rev-vdW-DF2 predicts that the band of the O-H stretch of weakly hydrogen-bonded OH bonded to Si (the lower in wavenumber of 2 such; one mode per cell) at the reacting site after the step O-H* + HfCp2Me2 → O-Hf(C5H5)2Me* + CH4 on α-cristobalite SiO2(101) with 4.9 single silanols per nm² (1.6 nm² cell) (remark: not checked against measurements; the product may have lower forms) has an infrared intensity (per cell, field normal to the surface) of 170 km/mol.